DFT results

| Formula | Space group | Functional | Result |
|---|---|---|---|
| SnHgCu2TeS3 | Cm | r²SCAN | average volume per atom 23.4 Å^3/atom |
| AlKTe2 | I4/mcm | r²SCAN | r²SCAN fraction of the positive part of CTE(300 K) compensated by modes with γi < 0 0.00 % |
| ordered GeTe0.875S0.125 | R3m | HSE06 | theoretical SOC-corrected band gap 0.54 eV |
| hexagonal La2O3 | - | r2SCAN+rVV10 | total magnetic moment per atom 0.00 μB per atom |